{"compound": "β-Si3N4(0001) with 6.0 NH2 and 6.0 NH per nm²", "system": "reaction N-SiMe(NMe2)2* + NH3 → N-SiMe(NH2)(NMe2)* + HNMe2 (co-reactant's ligand exchange; following N-H* + SiMe(NMe2)3 → N-SiMe(NMe2)2* + HNMe2; the grafted Si is bonded to one NH of the surface), 1.50 nm² cell", "method": "r2SCAN+rVV10", "E_HOMO (slab, vs. vacuum, before reaction) [eV]": -4.43, "position of the initial slab's lowest empty electronic state relative to E_vac [eV]": -0.63, "out-of-plane dipole moment change per cell from the starting surface to the transition state (outward positive) [e Å]": 0.02}
{"compound": "α-cristobalite SiO₂ cut along the (101) plane and hydroxylated to 4.9 Q³ Si–OH groups per nm²", "system": "etch step (*CH2)SiF3 + HF(g) → *CH3 + SiF4(g) (HF breaking the last Si-C back bond), cell area 1.63 nm²", "method": "r2SCAN+rVV10", "HOMO level of the slab before the etch step (E_vac = 0) [eV]": -8.29, "lowest unoccupied orbital energy of the initial slab on the absolute vacuum scale [eV]": -1.57, "change in surface-normal dipole per cell at the TS vs. the pre-reaction surface (outward positive) [e Å]": -0.17}
{"compound": "H-covered Si₀.₅Ge₀.₅(100) surface (2×1, 1 H on each dimer atom)", "system": "etch step (*Ge)GeH3 + *Ge-H → *Ge + *Ge + GeH4(g) (GeH4 leaving, with a neighbour's H; once the site has reacted with 2 H2), cell area 1.22 nm²", "method": "r2SCAN+rVV10", "remark": "its k-points omit Γ, so the gap may be too wide; may include the relief of strain in an etched pit; one random arrangement of the alloy", "vacuum-aligned highest occupied level of the product slab, free of gaseous products [eV]": -5.17, "position of the slab's lowest empty electronic level after the step and loss of any gaseous product (vacuum level set to zero) [eV]": -4.51}
{"compound": "H-terminated Si(110) (one H per surface Si atom)", "system": "etch step (*Si)(*SiH)SiI2 + HI(g) → (*Si)SiI3 + *SiH2 (HI breaking the Si-Si chain bond; once the site has reacted with 1 HI), cell area 1.25 nm²", "method": "r2SCAN+rVV10", "remark": "its k-points omit Γ, so the gap may be too wide", "HOMO level of the slab before the etch step (E_vac = 0) [eV]": -5.56, "lowest unoccupied orbital energy of the initial slab on the absolute vacuum scale [eV]": -3.80}
{"compound": "Ge(100)-(2×1), with one Br on each dimer atom", "system": "etch step (*Ge)GeBr3 + Cl2(g) → *GeCl + GeBr3Cl(g) (Cl2 breaking the last Ge-Ge back bond; once the site has reacted with 2 Br2), 1.28 nm² cell", "method": "r2SCAN+rVV10", "remark": "includes the strain of a crowded layer; its k-points omit Γ, so the gap may be too wide", "HOMO level of the slab before the etch step (E_vac = 0) [eV]": -6.27, "lowest unoccupied orbital energy of the initial slab on the absolute vacuum scale [eV]": -5.19}
{"compound": "amorphous-phase Al₂O₃ with a clean, unfunctionalized surface", "system": "etch step *Al + *OH + HF(g) → *Al-F + H2O(g) (HF turning OH into H2O; once the site has reacted with 1 HF), at a site with one Al that starts bonded to O at 1.78, O at 1.79, O at 1.86, O at 1.89 and O at 1.89 Å, 1.11 nm² cell", "method": "r2SCAN+rVV10", "remark": "one patch of a glass that a learned potential made", "HOMO level of the slab before the etch step (E_vac = 0) [eV]": -7.47, "lowest unoccupied orbital energy of the initial slab on the absolute vacuum scale [eV]": -3.07}
{"compound": "hydroxylated monoclinic HfO2(001), with 7.6 bridging OH per nm²", "system": "reaction O-H* + O-SiCl3* → (O)2SiCl2* + HCl (later ligand exchange; following O-H* + SiCl4 → O-SiCl3* + HCl; the grafted Si is bonded to two O and one OH of the surface), 1.06 nm² cell", "method": "r2SCAN+rVV10", "E_HOMO (slab, vs. vacuum, before reaction) [eV]": -7.37, "position of the initial slab's lowest empty electronic state relative to E_vac [eV]": -3.39, "vacuum-aligned highest occupied eigenvalue of the slab in the final state without any gas-phase product [eV]": -7.45, "slab ε_LUMO referenced to the vacuum level (after the step, any evolved gas removed) [eV]": -2.91}